Computed values

At the DFT-LDA level, lead hafnate (Ima2, #46) (remark: doubtful: it includes the strain energy of another functional's geometry) shows a formation energy of -2.83 eV per atom.
According to DFT (r2SCAN), a (110) slab of CHf2N2Nb (I4mm, #107) (4.5 Å film) has a work function of 2.58 eV.
According to HISS, a sheet of CBiO3 has an electron affinity of 2.50 eV.
At the hybrid DFT (HSE06) level, a (010) slab of HfSr2Te4 (Pbam, #55) (6.6 Å film) shows a surface energy of 0.48 J/m².
According to vdW-DF3-opt2, Zr4BN3 (Pm-3m) has a density of states within about 0.4 eV of the Fermi level of 0.303 states/eV per atom.
According to DFT (r2SCAN), a neutral In interstitial (In_i) in Cl6In2NaSc (R3, #146) (30-atom cell) has a net spin moment of the cell of 1 μB and a largest spin moment on one atom of 0.146 μB.
At the DFT (PBEsol) level, TiVB2 (Pm) (remark: doubtful: it relaxed to a cell whose proportions differ from the given one's by over 8%) shows a volume of 9.6 Å³ per atom.
According to DFT (PBEsol), a (100) slab of AlCu5Zn2 (I4/mmm, #139) (3.7 Å film) has a surface energy of 1.61 J/m².
According to r2SCAN+rVV10+SOC, a neutral Si-on-Hg antisite in Tl2HgSiSe4 (I-42m) (32-atom cell, from the pure elements) (remark: doubtful: it includes the strain energy of another functional's geometry) has a formation energy of 0.97 eV.
According to hybrid DFT (HSE06), a Ni substitutional on Ti (Ni_Ti) in rutile (titanium dioxide) (1 in 16) has a theoretical gap between filled and empty levels of 1.880 eV.
According to rMS-RPBEl, a 2D sheet of I2Mg2Se (R-3m, #166) (2 layers) has a hole mass (harmonic mean over directions) of 0.537 m_e.
According to hybrid DFT (HSE06), a Sb substitutional on Mo (Sb_Mo) in Mo2S8TaTi (P-6m2, #187) (1 in 6) (remark: doubtful: it includes the strain energy of another functional's geometry) has a substitution energy of 5.19 eV.